Simulation summary

1. GdZnAsO in P4/nmm: DFT (r2SCAN) heat of formation -2.02 eV atom⁻¹
2. Co₃Fe in Pmmn: DFT (r2SCAN) (remark: doubtful: it includes the strain energy of another functional's geometry) heat of formation 0.05 eV atom⁻¹
3. CaFeNiSi₂ in I4̄m2: MACE-MPA-0 (machine-learned potential) heat of formation -0.55 eV atom⁻¹
4. In₂Ga₃N₄Sb in R3m: PET-OMat-S (machine-learned potential) heat of formation -0.03 eV atom⁻¹
5. La₂Mg₆SiGe in Amm2: DFT (PBEsol) heat of formation -0.32 eV atom⁻¹
6. MgHgZn2S4 in I-42m: WC (remark: doubtful: it includes the strain energy of another functional's geometry) heat of formation -0.81 eV atom⁻¹
7. PbO (plumbous oxide) in F4̄3m: hybrid DFT (HSE06) (remark: doubtful: it includes the strain energy of another functional's geometry) heat of formation -0.79 eV atom⁻¹ [lab value: PbO (phase not stated): formation enthalpy = -1.129 eV/atom (298 K)]
8. C₅Br₈F₄N₂O in C2/c: rVV10 heat of formation -0.02 eV atom⁻¹
9. Ir5Pt in Cmmm: RPA@r2SCAN heat of formation 0.03 eV atom⁻¹
10. YSc3O6 in R-3: hybrid DFT (HSE06) heat of formation -3.68 eV atom⁻¹
11. ZnIn₂GeO₆ in R3: DFT (LDA) heat of formation -1.99 eV atom⁻¹
12. C₁₆H₁₀ZnN₄S₄ in C2: MACE-MPA-0+D3(BJ) (machine-learned potential) (remark: doubtful: it relaxed to a cell whose proportions differ from the given one's by over 8%) heat of formation -0.04 eV atom⁻¹
13. CsTcF₆ in R3̄m: DFT (PBEsol) (remark: doubtful: a missing or small moment may come from starting with too little spin, or none) heat of formation -2.33 eV atom⁻¹
14. TaMn2P2 in I4/mmm: optPBE-vdW heat of formation -0.40 eV atom⁻¹
15. Fe₄CoPd₃ in P4/mmm: DFT (PBEsol) heat of formation -0.01 eV atom⁻¹
16. Li₃NbS₃Se in R3m: DFT (LDA) (remark: doubtful: it includes the strain energy of another functional's geometry) heat of formation -1.12 eV atom⁻¹
17. Ni₄Ag₅Cu in P4/mmm: DFT (PBEsol) heat of formation 0.25 eV atom⁻¹
18. Sc₂Co₃Ga in R3̄m: BEEF-vdW (remark: doubtful: it includes the strain energy of another functional's geometry) heat of formation -0.39 eV atom⁻¹
19. In₇AlAs₂Sb₆ in Pm: DFT (LDA) (remark: doubtful: it includes the strain energy of another functional's geometry) heat of formation -0.12 eV atom⁻¹
20. Rh2CoSe6 in C2/m: DFT (r2SCAN) (remark: doubtful: it includes the strain energy of another functional's geometry) heat of formation -0.43 eV atom⁻¹
21. BeTl₂GeTe₄ in Fmm2: PET-MAD-S 1.6 (machine-learned potential) heat of formation -0.30 eV atom⁻¹
22. NdCuAl in P6̄2m: PET-OMat-S (machine-learned potential) heat of formation -0.38 eV atom⁻¹
23. CoNiPt₂ in Pmmm, ordered, space group Pmmm, 17% unlike pairs: DFT (PBEsol) heat of formation -0.09 eV atom⁻¹
24. La₂Y₃ScO₉ in P3m1: DFT (r2SCAN) heat of formation -3.76 eV atom⁻¹